{"formula": "Ti2CSi", "sg": "R-3m", "case": "+0.8% biaxial strain in the (0001) plane", "xc": "DFT (PBEsol)", "lattice constant a [Å]": 3.050, "c [Å]": 19.21, "calculated density [g/cm³]": 4.371, "average nearest-neighbor distance [Å]": 2.256, "shortest Si nearest-neighbour distance [Å]": 2.697, "distance from silicon to the furthest atom in its first coordination sphere [Å]": 3.050}
{"formula": "ordered W0.5Mo0.5SSe", "sg": "P-6m2", "xc": "GFN1-xTB (tight binding)", "softest optical mode frequency at q = 0 (negative if unstable) [cm^-1]": 20.20}
{"formula": "ordered SnS1.5Se0.5", "sg": "Pm", "xc": "PBEsol+D3", "remark": "doubtful: it includes the strain energy of another functional's geometry", "total energy with respect to the P21/m-ordered phase [meV/atom]": 0.711}
{"formula": "ordered Rb0.5K0.5CaF3", "sg": "Fm-3m", "case": "+3% uniaxial strain along [001]", "xc": "DFT (PBE)", "electron effective mass m* [m_e]": 0.54}
{"formula": "MnZnTe2", "sg": "R3m", "xc": "DFT (LDA)", "remark": "not the ground state", "Fermi velocity averaged over the Fermi surface [10⁵ m/s]": 2.170, "spin polarisation in the vicinity of the Fermi level [%]": -45.07, "maximum local spin moment [μ_B]": 3.993}
{"formula": "MnCoNi6", "sg": "P4/mmm", "xc": "DFT (PBEsol)", "net magnetization [μB/atom]": 1.08}
{"formula": "ordered Ta0.5Nb0.5N", "sg": "P3m1", "case": "at 20 GPa", "xc": "DFT (PBEsol)", "density of states N(E) averaged over approximately EF ± 0.4 eV [states/eV per atom]": 0.291}
{"formula": "AgInTe2", "sg": "R-3m", "xc": "r2SCAN+SOC", "heat of formation [eV per atom]": -0.26, "observed": "AgInTe2 (I-42d): formation enthalpy = -123 kJ/mol"}
{"formula": "Nb2MoReS8", "sg": "Pmm2", "case": "+1.6% uniaxial strain along [100]", "xc": "GFN1-xTB (tight binding)", "density of states N(E) averaged over approximately EF ± 0.4 eV [states/eV per atom]": 0.368, "strain energy per atom [meV/atom]": 1.660, "stress along the uniaxial loading direction (positive for tension) [GPa]": 1.886}
{"formula": "SrAl2PbO6", "sg": "Imm2", "case": "at 3 GPa", "xc": "DFT (PBE)", "V/N [A^3/atom]": 10.9}
{"formula": "ordered Sc0.5Ga0.5N", "sg": "P3m1", "xc": "DFT (PBEsol)", "calculated density [g/cm³]": 4.633, "average nearest-neighbor distance [Å]": 1.984, "lattice constant a [Å]": 3.359, "c [Å]": 5.235, "average Sc-site bond length (4 nearest neighbors) [Å]": 2.060}
{"formula": "ordered Hf0.25Zr0.25Ti0.5Si2", "sg": "Cm", "case": "+0.8% biaxial strain in the (001) plane", "xc": "DFT (PBE)", "V/N [A^3/atom]": 15.6}
{"formula": "GeSn2N4", "sg": "Pm", "case": "at 4 GPa", "xc": "DFT (PBEsol)", "calculated direct band gap [eV]": 0.576}
{"formula": "MgZn2O3", "sg": "C2", "case": "C2 order with 50% unlike pairs", "xc": "DFT (PBE)", "calculated density [g/cm³]": 4.565, "average nearest-neighbor distance [Å]": 1.992, "lattice constant a [Å]": 10.35, "b-axis length [Å]": 4.619, "c [Å]": 6.524, "lattice angle β of the conventional cell [°]": 108.7}
{"formula": "GeSi3C4", "sg": "Pmm2", "xc": "DFT (LDA)", "V/N [A^3/atom]": 10.8}
{"formula": "monoclinic InSe", "sg": "C2/m", "case": "+0.75% biaxial strain in the (010) plane", "xc": "PBE+D3(BJ)", "strain energy per atom [meV/atom]": 0.750, "average in-plane normal stress (+ tensile, − compressive) [GPa]": 0.625}